Computed values

According to PBEsol, a Cd_Mg center (site 2 of 3) in Mg7Sb (space group P-6m2, No. 187) (site fraction 1/42) (remark: doubtful) has an energy of substitution of -0.2 eV.

According to r²SCAN, a Va_Au^0 center (site 2 of 4) in Au3CuSn4 (space group P-3m1, No. 164) (48-atom supercell) has a N(E) within ~0.4 eV of E_F of 0.347 states/eV per atom.

According to PBEsol, the ordered Mg0.2Cd0.2Hg0.6S (11-20) surface (space group R3m, No. 160) (6.2 Å thin film) has an electron affinity χ of 4.3 eV.

At the SevenNet-l3i5 (machine-learned potential) level, Zr3Co (space group Cmcm) shows a ΔE_f of -0.2 eV atom⁻¹.

At the OFR2 level, a Lu_Ba center in Ba2LaRuO6 (space group R-3, No. 148) (site fraction 1/6) (remark: not the ground state) shows a cell spin magnetic moment of 8 μ_B and a maximum atom-resolved spin moment of 1.838 μ_B.

According to PET-MAD-S 1.6 (machine-learned potential), I substituting for Se in Cu3SbSe4 (space group P-43m) (1 in 16) has an energy of substitution of 0.2 eV.

At the optB88-vdW level, the V4W5 (010) surface (space group C2/m, No. 12) (8.6 Å thin film) shows a N(E) within ~0.2 eV of E_F of 0.928 states/eV per atom.

According to PBEsol+U, the RbMgCrF6 (11-20) surface (space group P312, No. 149) (10.5 Å thin film) has a VBM depth below vacuum of 7.1 eV.